dissociation of adsorbed Ta(HBr)NBr to adsorbed TaNBr and HBr on N-terminated ε-TaN(10-11) | RPBE//rev-vdW-DF2 | activation barrier from the adsorbed reactant 0.08 eV
the reaction RhF* → Rh* + F* on Rh(111) precovered with 23.8 B per nm², 1.01 nm² cell | rev-vdW-DF2 (remark: this method missed its lab check on clean surfaces' barriers; the surface itself rearranges; a bond is so stretched that an adsorbate may be little more than its pieces; the layer rearranges into a lower form than its reference; the layer has a lower arrangement that the search missed; the saddle has no imaginary mode on a rigid slab; counts from the reactant's rearranged layer) | activation barrier from the adsorbed reactant 0.18 eV
SiClOH(ads) → OH(ads) + SiCl(ads) on Mo<sub>5</sub>Si<sub>3</sub>(110) with Si termination | rev-vdW-DF2 (remark: this method missed its lab check) | activation barrier from the adsorbed reactant 0.91 eV
B–F bond cleavage in adsorbed BF on Ir(211), leaving B* and F* | optB88-vdW//rev-vdW-DF2 (remark: the same calculation in rev-vdW-DF2 missed its lab check; the barrier may be too low, as DFT didn't follow the whole path) | activation barrier from the adsorbed reactant 1.68 eV
Co(CH<sub>2</sub>CHCH<sub>2</sub>)(CO)(ads) → Co(CO)(ads) + CH<sub>2</sub>CHCH<sub>2</sub>(ads) on CoSi<sub>2</sub>(111) with Si termination | optB88-vdW//rev-vdW-DF2 (remark: the same calculation in rev-vdW-DF2 missed its lab check) | activation barrier from the adsorbed reactant 0.49 eV
the reaction C2H4* → CH2CH* + H* on Al/Co-terminated CoAl(110) | RPBE//rev-vdW-DF2 | activation barrier from the adsorbed reactant 0.35 eV | energy of the transition state relative to the gas-phase reactant -0.27 eV
cyclo[CH(SiCl<sub>3</sub>)CHCHCHCH]* decomposition to adsorbed cyclopentadienyl and SiCl<sub>3</sub>* over Si-terminated tetragonal MoSi<sub>2</sub>(112) | r²SCAN+rVV10//rev-vdW-DF2 (remark: the same calculation in rev-vdW-DF2 missed its lab check; the saddle is mainly another motion than the bond's breaking) | activation barrier from the adsorbed reactant 1.82 eV | energy of the transition state relative to the gas-phase reactant -0.19 eV
dissociation of adsorbed PF<sub>2</sub>O into adsorbed PF<sub>2</sub> and O on Pt(111) | optB88-vdW//rev-vdW-DF2 (remark: the same calculation in rev-vdW-DF2 missed its lab check) | activation barrier from the adsorbed reactant 2.11 eV
the reaction MoOCl* → MoO* + Cl* on Mo/N-terminated β-Mo2N(001) | RPBE//rev-vdW-DF2 (remark: the saddle has no imaginary mode on a rigid slab) | activation barrier from the adsorbed reactant 1.17 eV
Mo(321): cyclo[CCHCH(O)CHCHCH]* → cyclo[CCCH(O)CHCHCH]* + H* | optB88-vdW//rev-vdW-DF2 (remark: the same calculation in rev-vdW-DF2 missed its lab check) | activation barrier from the adsorbed reactant 0.28 eV
CHCHCHCH* → CHCHCH* + CH* on N/Ti-terminated TiN(100) | optB88-vdW//rev-vdW-DF2 (remark: the same calculation in rev-vdW-DF2 missed its lab check) | activation barrier from the adsorbed reactant 1.98 eV
B–I bond cleavage in adsorbed BI on Cu(111), leaving B* and I* | r²SCAN+rVV10//rev-vdW-DF2 (remark: the same calculation in rev-vdW-DF2 missed its lab check) | activation barrier from the adsorbed reactant 0.51 eV
SiFI3* ⟶ SiFI2* + I* at the Ni-terminated (100) facet of δ-phase Ni2Si (lattice constants b < a < c) | optB88-vdW//rev-vdW-DF2 (remark: the same calculation in rev-vdW-DF2 missed its lab check) | activation barrier from the adsorbed reactant 0.11 eV | energy of the transition state relative to the gas-phase reactant -1.72 eV
loss of one F atom from adsorbed SiF2I2 to the surface, forming SiFI2* and F*, on Si-terminated WSi2(112) in the tetragonal phase | optB88-vdW//rev-vdW-DF2 (remark: the same calculation in rev-vdW-DF2 missed its lab check; a lower path, on which other bonds change too, may exist) | activation barrier from the adsorbed reactant 0.78 eV | energy of the transition state relative to the gas-phase reactant 0.12 eV
decomposition of CH<sub>3</sub>NH* into CH<sub>3</sub>* + NH* on the Si-terminated (021) facet of TiSi<sub>2</sub> in the C49 structure (cell axes a < c < b) | RPBE//rev-vdW-DF2 | activation barrier from the adsorbed reactant 2.27 eV
the reaction CH3NH2* → CH3NH* + H* on Si-terminated NiSi2(111) | optB88-vdW//rev-vdW-DF2 (remark: the same calculation in rev-vdW-DF2 missed its lab check) | activation barrier from the adsorbed reactant 0.93 eV | energy of the transition state relative to the gas-phase reactant -0.15 eV
reaction Ru(cymene)(chd)* → Ru(cyclo[C(C(CH3)2)CHCHC(CH3)CHCH])(chd)* + H* on Ru(0001) precovered with 5.7 NH per nm², 1.59 nm² cell, chd: 1,3-cyclohexadiene, cymene: p-cymene | rev-vdW-DF2 (remark: this method missed its lab check on clean surfaces' barriers; the barrier may be too high, as the path starts above the reactants' lowest state) | activation barrier from the adsorbed reactant 0.76 eV
C<sub>2</sub>H<sub>5</sub> transfer from adsorbed Al(Me-amd)(C<sub>2</sub>H<sub>5</sub>) to the Al/Ni-terminated NiAl(110) surface to form adsorbed Al(Me-amd), Me-amd: N,N'-dimethylacetamidinate | rev-vdW-DF2 (remark: this method missed its lab check) | activation barrier from the adsorbed reactant 0.85 eV
AlH<sub>3</sub>Br* → AlH<sub>3</sub>* + Br* step on the Al-terminated γ-TiAl(110) slab | RPBE//rev-vdW-DF2 (remark: a bond is so stretched that an adsorbate may be little more than its pieces) | activation barrier from the adsorbed reactant 0.66 eV
the reaction CH3C(CH3)N* → CH3C(CH2)N* + H* on Ni/Si-terminated NiSi(111) | RPBE//rev-vdW-DF2 | activation barrier from the adsorbed reactant 0.88 eV
dissociation of adsorbed CH<sub>3</sub>CHCH into CH<sub>2</sub>CHCH* and H* on Si-terminated TaSi<sub>2</sub>(10-12) | rev-vdW-DF2 (remark: this method missed its lab check) | activation barrier from the adsorbed reactant 1.30 eV
dissociation of adsorbed SiH<sub>3</sub>Br into SiH<sub>3</sub>* and Br* on Si-terminated Mo<sub>3</sub>Si(110) | r²SCAN+rVV10//rev-vdW-DF2 (remark: the same calculation in rev-vdW-DF2 missed its lab check; it probably has a faster way to split) | activation barrier from the adsorbed reactant 0.13 eV | energy of the transition state relative to the gas-phase reactant -1.62 eV
fragmentation of surface-bound Al(N(CH<sub>3</sub>)<sub>2</sub>)3F into Al(N(CH<sub>3</sub>)<sub>2</sub>)2F and N(CH<sub>3</sub>)<sub>2</sub> adsorbates on the aluminum-terminated (110) face of Al<sub>3</sub>Ta | RPBE//rev-vdW-DF2 (remark: the barrier may be too low, as DFT didn't follow the whole path) | activation barrier from the adsorbed reactant 0.24 eV
reaction acac* → CH3C(O)CHC(CH2)O* + H* on Al-terminated θ-CuAl2(001), acac: acetylacetonate | r²SCAN+rVV10//rev-vdW-DF2 (remark: the same calculation in rev-vdW-DF2 missed its lab check; the surface itself rearranges) | activation barrier from the adsorbed reactant 1.30 eV
the reaction SiF2I* → SiF2* + I* on Si-terminated NbSi2(10-12) | rev-vdW-DF2 (remark: this method missed its lab check) | activation barrier from the adsorbed reactant 0.13 eV
CH<sub>3</sub>C(CH)NC* → CH<sub>3</sub>CCH* + CN* on Co/Si-terminated CoSi(100) | rev-vdW-DF2 (remark: this method missed its lab check) | activation barrier from the adsorbed reactant 0.98 eV
dissociation of adsorbed SiH<sub>3</sub>F into adsorbed SiH<sub>2</sub>F and an adsorbed H atom on Si-terminated IrSi(011) (axes b < a < c) | optB88-vdW//rev-vdW-DF2 (remark: the same calculation in rev-vdW-DF2 missed its lab check; it probably has a faster way to split; DFT didn't follow the whole path; the saddle is mainly another motion than the bond's breaking; the top lies below the separated reactants or products) | activation barrier from the adsorbed reactant -0.01 eV | energy of the transition state relative to the gas-phase reactant -0.31 eV
reaction SiN(CH3)2* → N(CH3)2* + Si* on Si-terminated HfSi(210) (axes b < c < a) | optB88-vdW//rev-vdW-DF2 (remark: the same calculation in rev-vdW-DF2 missed its lab check) | activation barrier from the adsorbed reactant 0.83 eV
reaction Rh(acac)(CO)* → Rh(CO)* + acac* on Si-terminated MnP-type RhSi(011) (axes b < a < c), acac: acetylacetonate | r²SCAN+rVV10//rev-vdW-DF2 (remark: the same calculation in rev-vdW-DF2 missed its lab check) | activation barrier from the adsorbed reactant 1.12 eV
the reaction cyclo[CH2CH2CHCHCH]* → CpH* + H* on Sc/Si-terminated ScSi(010) (axes c < a < b) | RPBE//rev-vdW-DF2 (remark: the barrier may be too low, as DFT didn't follow the whole path) | activation barrier from the adsorbed reactant 0.97 eV
Al(CH<sub>3</sub>CH(CH<sub>2</sub>)CH<sub>3</sub>)(Me-amd)* → Al(CH<sub>3</sub>CH(CH<sub>2</sub>)CH<sub>3</sub>)* + Me-amd* on the Al/Sc-terminated Al<sub>3</sub>Sc(111) surface, Me-amd: N,N'-dimethylacetamidinate | RPBE//rev-vdW-DF2 (remark: DFT didn't follow the whole path) | activation barrier from the adsorbed reactant 0.61 eV
decomposition of N<sub>2</sub>* to 2 N* on Al-terminated Al<sub>3</sub>Ti(110) | RPBE//rev-vdW-DF2 (remark: the reactant is unbound in this method, so this means little) | activation barrier from the adsorbed reactant 0.32 eV